Simulation summary

TiMoSi4 [P4/mmm]
functional: DFT (r2SCAN)
formation enthalpy: -0.4 eV/atom